DFT results

N7Sc5 (P4/mmm) by r2SCAN+rVV10 => formation energy -1.78 eV/atom
Pd2Te3 (R-3m) by r2SCAN+rVV10 => formation energy -0.34 eV/atom
KN4SrTaTi (P4/nmm) by r²SCAN => formation energy -1.27 eV/atom
BMo7O48PSi15 (P1) by r2SCAN+U => formation energy -2.64 eV/atom
Mg3S5Zr2 (P6_3/mmc) by r²SCAN => formation energy -1.71 eV/atom
CuS6Sc7 (R-3) by r²SCAN => formation energy -1.84 eV/atom
Mg7Ni4O17V4 (P-1) by HSE06 => formation energy -2.43 eV/atom
PtS4Sn (P-3m1) by r2SCAN+rVV10 => formation energy -0.48 eV/atom
F8GeSn (C2/m) by r²SCAN => formation energy -2.57 eV/atom
LiGeSi2As3 (Pnma) by r2SCAN+rVV10 => formation energy -0.22 eV/atom
Cs2Li5SbTe2 (I4/mmm) by HSE06+D3 => formation energy -1.06 eV/atom
SSeW (Pnnm) by vdW-DF3-opt2 => formation energy -0.73 eV/atom
Ca2GeSr2Te2 (Fdd2) by r2SCAN+rVV10 => formation energy -1.38 eV/atom
B2C2Lu (Pbam) by PBEsol => formation energy -0.47 eV/atom
In2ScSe6Tl3 (C2/m) by r2SCAN+rVV10 => formation energy -0.90 eV/atom
N6Nb5Pd2W2 (R3m) by r2SCAN+rVV10 => formation energy -1.00 eV/atom
CuHfMgNb7O21 (P1) by r²SCAN => formation energy -2.85 eV/atom
CaNi7Pt48Zn7Sn (F-43m) by r²SCAN => formation energy -0.25 eV/atom
Ba3SnS (Pnma) by r2SCAN+rVV10 => formation energy -1.41 eV/atom
As2Cu2Hf (P-3m1) by r²SCAN => formation energy -0.49 eV/atom
Br7Cu2H4Mg2N (Pc) by r²SCAN => formation energy -0.91 eV/atom
Bi3La5 (P6_3/mcm) by r2SCAN+rVV10 => formation energy -1.01 eV/atom
AlHf7O32Sr16 (Pm) by PBE0 => formation energy -3.19 eV/atom
Hf4N3Pb2 (P-3m1) by r²SCAN => formation energy -1.26 eV/atom